Compound	Space group	Case	Method	Remark	Result
Bi2Cu2O2TeS	P4mm, tetragonal	free carriers (electrons)	r2SCAN + spin-orbit coupling	The undoped crystal's own electrons and holes change the coefficient by 10 μV/K or more up to 10¹⁹ per cm³ at 300 K, up to 10²⁰ at 600 K and up to 10²⁰ at 900 K, and the second set's often at heavier doping and lower temperature too. Those values, of which some even have their sign reversed, hang on the gap, and on giving electrons and holes the same relaxation time. r2SCAN usually makes a gap too narrow. HSE06 gives these bands a gap of 0.27 eV	S at carrier concentration 1e+18 cm⁻³ and T = 600 K 26 μV/K; S at carrier concentration 1e+19 cm⁻³ and T = 600 K 11 μV/K; S at carrier concentration 1e+20 cm⁻³ and T = 600 K -81 μV/K; S at carrier concentration 1e+21 cm⁻³ and T = 600 K -70 μV/K
NiSiTe	Pca21, orthorhombic	-	r2SCAN meta-GGA	-	average on-site force constant of Ni 165 N/m; average on-site force constant of Si 123 N/m; average on-site force constant of Te 157 N/m
CaMg14ZnO16	P4/mmm, tetragonal	-	HSE06 hybrid DFT	-	optical dielectric constant 3.11; refractive index 1.76; birefringence Δn 0.009; optical reflectivity at photon energies below Eg 0.076; electronic polarizability 30.4 Å³ per formula unit
Ag3VO4	I-42m	electrons	r2SCAN + spin-orbit coupling	The undoped crystal's own electrons and holes change the coefficient by 10 μV/K or more up to 10¹⁸ per cm³ at 900 K, and the second set's often at heavier doping and lower temperature too. Those values hang on the gap, and on giving electrons and holes the same relaxation time. r2SCAN usually makes a gap too narrow. HSE06 gives these bands a gap of 1.98 eV	largest ratio of power factor to scattering time at room temperature 3.4 ×10¹⁰ W/(m K² s); largest ratio of power factor to scattering time at 600 K 9.6 ×10¹⁰ W/(m K² s); largest ratio of power factor to scattering time at 900 K 17 ×10¹⁰ W/(m K² s)
FeRuTe4	P2/m	-	r2SCAN + spin-orbit coupling	The undoped crystal's own electrons and holes change the coefficient by 10 μV/K or more up to 10¹⁹ per cm³ at 600 K and up to 10²⁰ at 900 K, and the second set's often at heavier doping and lower temperature too. Those values hang on the gap, and on giving electrons and holes the same relaxation time. r2SCAN usually makes a gap too narrow	σ/τ (undoped, best-conducting axis, 300 K) 0.0013 ×10¹⁸ per Ω m s; σ/τ (undoped, best-conducting axis, 600 K) 0.16 ×10¹⁸ per Ω m s; σ/τ (undoped, best-conducting axis, 900 K) 1.0 ×10¹⁸ per Ω m s; intrinsic conductivity per relaxation time σ/τ at room temperature along the second most conductive axis 0.0012 ×10¹⁸ per Ω m s; intrinsic conductivity per relaxation time σ/τ at 600 K along the second most conductive axis 0.16 ×10¹⁸ per Ω m s; intrinsic conductivity per relaxation time σ/τ at 900 K along the second most conductive axis 1.0 ×10¹⁸ per Ω m s
SmRu2CP	Cmcm, orthorhombic	-	r2SCAN meta-GGA	-	V/N 14.9 Å^3/atom
silver hexachlororhenate (Ag2ReCl6)	R-3, rhombohedral	-	r2SCAN+rVV10	-	root-mean-square displacement of Ag along one axis at 298 K 0.288 angstrom; root-mean-square displacement of Re along one axis at 298 K 0.126 angstrom; root-mean-square displacement of Cl along one axis at 298 K 0.160 angstrom
rhombohedral barium cyanamide	-	free carriers (electrons)	HSE06 + spin-orbit coupling	-	S at carrier concentration 1e+18 cm⁻³ and T = 300 K -467 μV/K; S at carrier concentration 1e+19 cm⁻³ and T = 300 K -272 μV/K; S at carrier concentration 1e+20 cm⁻³ and T = 300 K -105 μV/K; S at carrier concentration 1e+21 cm⁻³ and T = 300 K -21 μV/K
AuAsSe	Pca21, orthorhombic	temp. 600 K	r2SCAN+rVV10	-	100 × F_cubic/F_harmonic at classical thermal displacements 24; percent 4-phonon contribution to τ⁻¹ of heat-carrying phonons 18; coherence contribution to lattice thermal conductivity in percent 2
BiInS3	Pnma, orthorhombic	-	r2SCAN+rVV10	-	rms displacement of S along the a axis at 298 K 0.109 angstrom; rms displacement u_rms of S along [010] at T = 298 K 0.100 angstrom; rms displacement of S along c at 298 K 0.100 angstrom
Cs2P3	Fmmm, orthorhombic	free carriers (electrons)	HSE06 + spin-orbit coupling	-	largest ratio of power factor to scattering time at room temperature 8.9 ×10¹⁰ W/(m K² s); largest ratio of power factor to scattering time at 600 K 21 ×10¹⁰ W/(m K² s); largest ratio of power factor to scattering time at 900 K 28 ×10¹⁰ W/(m K² s)
ZnAlBS4	I-4, tetragonal	-	r2SCAN meta-GGA	-	rms displacement of Zn along c at 298 K 0.102 angstrom; √⟨u_⊥c²⟩ of Zn at 298 K 0.094 angstrom; rms displacement of Al along c at 298 K 0.089 angstrom; √⟨u_⊥c²⟩ of Al at 298 K 0.082 angstrom; rms displacement of B along c at 298 K 0.083 angstrom; √⟨u_⊥c²⟩ of B at 298 K 0.088 angstrom
Li3BP2O8	P-1, triclinic	-	r2SCAN meta-GGA	-	centre of the most intense infrared absorption band 892 cm⁻¹; intensity of the strongest infrared line 1844 km/mol; total IR intensity 9839 km/mol; frequency of the highest polar LO mode 1273 cm⁻¹
CaV4O9	P4/n, tetragonal	-	r2SCAN+U	without LO-TO splitting	highest phonon wavenumber at q = 0 (without LO–TO splitting) 1024 cm⁻¹
La327 (La3Ni2O7)	Cmcm, orthorhombic	-	r2SCAN meta-GGA	-	nearest-neighbour Ni–O distance 1.92 angstrom; nearest-neighbour La–O distance 2.39 angstrom
FePt2O6	P-31m, trigonal	temp. 600 K	r2SCAN meta-GGA	metallic, and in good metals electrons carry most of the heat; the lattice part leaves out scattering by electrons, so may be too high	lattice thermal conductivity κL 4.6 W/m-K; κL (isotopically pure) 4.6 W/m-K; κph with boundary scattering for 100 nm grains 3.9 W/m-K; lattice thermal diffusivity αL 1.3 mm²/s; CV 3.58 MJ/(m³ K); heat-capacity-weighted anharmonic phonon linewidth as a percentage of frequency 2.6